| Formula | Space group | Case | Theory | Remark | Result |
|---|---|---|---|---|---|
| BH2 adsorbed on the W (110) facet | - | - | r²SCAN+rVV10//rev-vdW-DF2 | the same calculation in rev-vdW-DF2 missed its lab check | reaction energy of formation from gaseous BH3 and gaseous H2 -2.96 eV |
| 4H-silicon carbide | - | boron dopant on a carbon site, 4H polytype, quasi-cubic (k) C site, charge -1, no free-carrier scattering, 1e20 defects/cm³, averaged over directions | r²SCAN + T-matrix and Boltzmann transport | this method missed its lab check on dopants that give free carriers; the defect's scattering is probably a little low; the change in the bonds probably reaches beyond the atoms calculated | lattice thermal conductivity κL at 300 K for a boundary mean free path of 20 nm 30.9 W m⁻¹ K⁻¹; lattice thermal conductivity κL at 300 K for a boundary mean free path of 100 nm 86.9 W m⁻¹ K⁻¹; lattice thermal conductivity κL at 300 K for a boundary mean free path of 1000 nm 213 W m⁻¹ K⁻¹ |
| tungstenite (tungsten disulphide) | P63/mmc | cadmium dopant on a tungsten site | G0W0@r²SCAN + r²SCAN+rVV10 relaxation energies | not converged with the cell's size; not checked against measurements | acceptor level (0/−) above Ev 0.34 eV |
| non-crystalline InGaZnO4 | - | Ga atom (bonded to 4 O; 3.40 Å from the defect) at an O vacancy holding one H (charge +1; as H on metal; the missing O was bonded to 2 In and 1 Zn; nearest metals In at 2.0 Å, In at 2.2 Å, Zn at 2.6 Å, Ga at 3.4 Å and Ga at 3.6 Å) | r2SCAN | not checked against measurements; a learned potential made the glass; includes a lasting rearrangement of the glass; without the cell's charged background, about 0.2 eV higher per unit of positive charge; with the core hole its sign may differ | ΔEB(Ga 1s, initial state) with respect to the pristine-film Ga average -0.25 eV; Ga 1s binding energy shift in the initial-state approximation, relative to the same atom without the defect 0.01 eV |
| the gas-phase reaction SiH3OCH(CH3)2 → SiHOCH(CH3)2 + H2 | - | - | rev-vdW-DF2//PBE0-D3(BJ) | not checked against measurements | enthalpy change for the reaction at 298 K 158.7 kJ mol⁻¹ |
| an isolated pair of neutral Mo and Ag atoms | - | lowest electronic state found, spin-unrestricted | scalar-relativistic r²SCAN | - | twice the total spin projection (2S_z) at 0.3 Å 3; twice the total spin projection (2S_z) at 0.35 Å 3; twice the total spin projection (2S_z) at 0.4 Å 1; twice the total spin projection (2S_z) at 0.45 Å 3; twice the total spin projection (2S_z) at 0.5 Å 5; twice the total spin projection (2S_z) at 0.6 Å 3 |
| gas-phase dissociative ionization e⁻ + AsH2(vinyl) → AsH2⁺ + C2H3 + 2 e⁻ | - | - | ωB97M-V//ωB97X-D3(BJ) | not checked against measurements | reaction threshold energy from thermochemistry at 0 K 12.33 eV |
| HfZrO4 (HZO) | P-1 | yttrium dopant on a zirconium site, an ordered alloy | r²SCAN with HSE06 band edges + a polaron self-interaction correction | a charge may not be stable; such peaks were too low in GaN; this method missed its lab check on levels | luminescence band maximum for radiative capture of an electron by the defect with charge 0 3.52 eV |
| second transition state in the aqueous cleavage of the Si-H bond of Si(GeH3)(OH)2-H (a cluster model of SiGe) by HF2⁻ | - | 3 further explicit waters, etchant at 1 mol/L, associative path; at this point: Si-H breaks and H transfer | B3LYP-D4/C-PCM | - | r(Si–H_leaving) 1.845 Å; magnitude of the imaginary wavenumber 340 cm^-1 |
| amorphous Al2O3 film surface with an areal OH density of 7.2/nm² | - | Mo(CO)6 adsorbed on a full inhibitor layer of butanoic acid (bound by nPrCOOH + OH* → C4H7O2* + H2O; 4.5 per nm²), 1.11 nm² cell, gas at 10 Pa | transition-state theory on ωB97M-V//r²SCAN+rVV10 | not checked against measurements; one patch of a glass that a learned potential made; the slab has a lower form; with estimated vibrations | log10 of the equilibrium fractional coverage by the intact molecule at 250 °C, ignoring reactions -8.2 |
| non-crystalline In–Ga–Zn oxide with [In]:[Ga]:[Zn] = 1:3:2 | - | O atom (bonded to 2 Ga and 1 Zn; 3.84 Å from the defect) at interstitial H (charge -1; as H on metal; nearest metals Zn at 1.8 Å, In at 1.8 Å, Ga at 2.6 Å, Zn at 2.9 Å and Zn at 3.0 Å) | r2SCAN | not checked against measurements; a learned potential made the glass; usually not the lowest form at this charge; without the cell's charged background, about 0.2 eV higher per unit of positive charge; with the core hole its sign may differ | ΔEB(O 1s, initial state) with respect to the pristine-film O average 0.21 eV; O 1s binding energy shift in the initial-state approximation, relative to the same atom without the defect -0.13 eV |
| Cl-atom loss on electron ionization of gaseous RhCl3 (products: RhCl2⁺ + Cl + 2 e⁻) | - | - | PBE0-D3(BJ)//ωB97X-D3(BJ) | not checked against measurements; a ground state's spin is unsure | reaction threshold energy from thermochemistry at 0 K 12.00 eV |
| glassy SrTiO3 | - | reaction Ti-O + H2O → Ti-OH + H-O of one molecule with one Ti-O bond, at one 1.8 Å bond picked for a low transition state, with the attacked Ti bonded to 5 O, and the leaving O to 1 Ti and 3 Sr at angles of 100°, 100° and 106° to the bond | PBE0-D3(BJ) on r²SCAN+rVV10 geometries | a learned potential made the glass; the attacked bond doesn't fully break; a higher saddle may lie on the way | calculated band gap Eg at Γ for the transition structure 5.44 eV |
| the reaction CH2CN* → CHCN* + H* on Si-terminated CoSi2(111) | - | - | rev-vdW-DF2 | this method missed its lab check | Ea from the adsorbed reactant 1.02 eV |
| Ta(NMe2)5 adsorbed on Si(111), with one CH3 on each top Si atom | - | coverage 0.87 per nm², intact | r²SCAN+rVV10 | - | smallest interatomic distance between non-bonded adsorbate H and surface H atoms 2.29 Å; largest Δd(Ta-N) on adsorption 0.016 Å; largest Δd(C-H) on adsorption 0.011 Å |
| α-cristobalite SiO2(101) with 4.9 single silanols per nm² | - | C atom (in C9H17N2Zr; bonded to 3 H and N; one of 4 alike) of the adsorbed product of the step O-H* + ZrCp(NMe2)3 → O-Zr(C5H5)(NMe2)2* + HNMe2, coverage 0.61 per nm² | HSE06 ΔSCF on r²SCAN+rVV10 geometries | not checked against measurements; the product may have lower forms | C 1s core-level shift relative to C bonded to 3 H and N in gas-phase ZrCp(NMe2)3 0.33 eV |
| t-phase ZrO2 (space group P42/nmc) with 6.25 cation% Ce | - | clamped to the polar phase's (001) plane at +2% biaxial strain, in its own lowest orientation, one quasi-random Zr30Ce2O64 cell | PBEsol | the same calculation in r2SCAN+rVV10 missed its lab check; the tetragonal cell is distorted, and is tetragonal only on average | one third of the trace of the static dielectric tensor at fixed strain 20.3; static κ normal to the film at fixed strain, in-plane fourfold axis 22.0; minimum principal value of the static relative permittivity tensor at fixed strain 16.4; intermediate principal low-frequency dielectric constant at constant strain, ionic plus electronic 21.7; largest principal static dielectric constant at fixed strain 22.6 |
| the gas-phase dissociative ionization e⁻ + WCl5(AsH3) → WCl5 + AsH3⁺ + 2 e⁻ | - | - | r²SCAN-D4//ωB97X-D3(BJ) | not checked against measurements | reaction threshold energy from thermochemistry at 0 K 10.17 eV |
| gaseous YCp2Et | - | - | PBE0-D3(BJ) | - | permanent dipole moment 0.69 D; HOMO level -5.67 eV; calculated HOMO/LUMO gap, ΔEH-L 4.61 eV; E_ZPVE 604.3 kJ mol⁻¹; standard molar entropy at 298 K 496 J/(mol K); harmonic wavenumber of the strongest infrared band 791 cm^-1 |
| substrate-free ZrO2 film 6 cation layers thick, cut parallel to the (001) plane of the tetragonal P42/nmc crystal | - | indexed on a 3.6 × 3.6 × 5.2 Å cell, with 2 NH3 taken up on each face per 26 Å² cell | LDA on r²SCAN+rVV10 geometries | not checked against measurements; it may have no barrier to the lower form; only metastable | surface energy (mean of both faces, relative to the crystal and free NH3 at 0 K) 0.20 J/m2; formation energy relative to monoclinic P21/c bulk and gas-phase NH3 at 0 K 108.2 meV per cation; energy of adsorption on the initially bare film, per NH3 (negative when energetically favoured) -1.182 eV |
| bare Ru(0001) | - | HfCl4 adsorbed on a full inhibitor layer of 1,3-dimethylimidazol-2-ylidene (bound by IMe → C5H7N2* + ½ H2; 3.8 per nm²), 1.57 nm² cell | transition-state theory on rev-vdW-DF2//r²SCAN+rVV10 | not checked against measurements; with estimated vibrations | log10 of the molecular desorption rate constant in s⁻¹ at 150 °C 12.3 |
| non-crystalline In–Ga–Zn oxide with [In]:[Ga]:[Zn] = 1:3:6 | - | Zn atom (bonded to 5 O; 3.57 Å from the defect) at an O vacancy (charge 0; the missing O was bonded to 2 Ga and 1 Zn; nearest metals Ga at 1.3 Å, Ga at 1.3 Å, Zn at 3.0 Å, Zn at 3.0 Å and Zn at 3.5 Å) | LAK on r²SCAN geometries | such values missed their lab check; a learned potential made the glass; includes a lasting rearrangement of the glass | C_Q(⁶⁷Zn) -25.4 MHz |
| MoSi2 (molybdenum disilicide) | I4/mmm | copper dopant on a molybdenum site | optB86b-vdW on r²SCAN geometries | not checked against measurements; may not be converged with the cell's size | E_sol(Cu), μ_Cu = E_bulk(Cu), μ_Mo = E_bulk(Mo) 3.13 eV |
| β-silicon nitride | - | carbon dopant on a nitrogen site adjacent to a carbon dopant on a nitrogen site, charge -1, spin 1/2, on the N site with 3 Si at a mean 1.73 Å and the N site with 3 Si at a mean 1.73 Å, about C3h symmetry, nucleus: Si with 4 N at 1.73 to 1.74 Å, 4.35 Å from the atom with the most spin, mean of 6 alike | r²SCAN on HSE06 geometries | this charge is never the stable one | N↑ − N↓ in the atom's Voronoi cell 0.001 electrons |
| gaseous RhCp(PF3)⁺ | - | cation of: (cyclopentadienyl)(trifluorophosphine)rhodium | ωB97M-V//ωB97X-D3(BJ) | - | multiplicity of the most stable spin state 2 |
| non-crystalline In–Ga–Zn oxide with [In]:[Ga]:[Zn] = 2:1:2 | - | O atom (neighbours Zn at 1.86 Å (which has 3 O), Ga at 1.94 Å (6 O), In at 2.14 Å (5 O); 3.13 Å from the defect) at an O vacancy (charge +1; the missing O was bonded to 1 In, 1 Ga and 1 Zn; nearest metals Ga at 1.7 Å, Zn at 2.0 Å, In at 2.1 Å, In at 3.3 Å and Zn at 3.4 Å) | LAK on r²SCAN geometries | not checked against measurements; a learned potential made the glass; the structure isn't a minimum in HSE06; this form is never the stable one in HSE06 | ¹⁷O Fermi contact term -32.9 MHz; ¹⁷O hyperfine principal value (smallest in magnitude) -21.7 MHz; principal ¹⁷O HFCC (middle in magnitude) -21.8 MHz; largest-magnitude ¹⁷O A-tensor principal component -55.1 MHz |
| pristine Mo(110) | - | C atom (in C4H4S; bonded to H and 2 C, and to Mo of the surface; C-C 1.43 Å, C-surface Mo 2.59 Å) of reacted thiophene (rearranged), coverage 0.89 per nm² | r²SCAN ΔSCF on r²SCAN+rVV10 geometries | not checked against measurements; other products may be lower | core-level C 1s binding-energy shift (relative to C bonded to H and 2 C in gaseous thiophene, after adding the adsorbate-free surface's work function) -1.26 eV; initial-state part of the C 1s shift (relative to C bonded to H and 2 C in gaseous thiophene, after adding the adsorbate-free surface's work function) 1.82 eV; final-state (screening) part of the C 1s shift (relative to C bonded to H and 2 C in gaseous thiophene, after adding the adsorbate-free surface's work function) -3.08 eV |
| GaSb | F-43m | - | r2SCAN | - | Bader charge of Ga (on the site beside 4 Sb) 0.36 e; Bader charge of Sb (on the site beside 4 Ga) -0.36 e |
| amorphous Ga-Zn oxide (Ga:Zn = 1:2) | - | Ga atom (neighbours O at 1.84, 1.87 and 1.93 Å; H at 1.55 Å; nearest metal Zn at 3.15 Å; 1.55 Å from the defect) at an O vacancy holding one H (charge -1; as H on metal; the missing O was bonded to 2 Ga and 2 Zn; nearest metals Ga at 1.8 Å, Zn at 2.6 Å, Zn at 2.8 Å, Zn at 3.3 Å and Zn at 3.4 Å) | LAK on r²SCAN geometries | such values missed their lab check; a learned potential made the glass; metals trap two of the electrons, and in HSE06 such forms are almost never as stable as charge +1; includes a lasting rearrangement of the glass | C_Q (e²qQ/h) of ⁷¹Ga -27.9 MHz; ηQ 0.42 |
| trigonal tellurium | P3121 | interstitial chromium | r²SCAN+rVV10 with HSE06 band edges | an unsure finite-size correction; a lower state may be missing; spin-orbit coupling matters here, and is left out; less sure for a partly filled d or f shell; this method missed its lab check | donor level (+/0) above Ev 0.58 eV; donor level (+/0) below Ec 0.03 eV |
| gas-phase reaction POCl3 + HF → POFCl2 + HCl | - | - | transition-state theory on r²SCAN-D4//PBE0-D3(BJ) | not checked against measurements; the barrier from the reactants' complex may be much higher | log10(k′/s⁻¹), with k′ the pseudo-first-order rate constant at 100 Pa co-reactant and 200 °C -15.7; log10(k′/s⁻¹), with k′ the pseudo-first-order rate constant at 100 Pa co-reactant and 300 °C -12.4; log10(k′/s⁻¹), with k′ the pseudo-first-order rate constant at 100 Pa co-reactant and 400 °C -10.0 |
| amorphous In-Ga mixed oxide with a molar In-to-Ga ratio of 1:2 | - | In atom (neighbours O at 2.12, 2.14, 2.15 and 2.31 Å; nearest metal Ga at 3.00 Å; 2.0 Å from the defect) with the most spin in its sphere at an O vacancy (charge +1; the missing O was bonded to 1 In and 3 Ga; nearest metals In at 2.0 Å, Ga at 2.1 Å, Ga at 2.2 Å, Ga at 2.4 Å and Ga at 3.1 Å) | r2SCAN | not checked against measurements; a learned potential made the glass; this method's Ga and In couplings were 30 to 70% too small in two measured radicals; the isotropic part lacks core polarization; this form is never the stable one in HSE06 | A_iso(¹¹⁵In) 4864 MHz; A_min(¹¹⁵In) (hyperfine principal value of smallest magnitude) 4800 MHz; principal ¹¹⁵In hyperfine coupling constant of intermediate magnitude 4801 MHz; principal ¹¹⁵In hyperfine coupling constant of greatest magnitude 4991 MHz |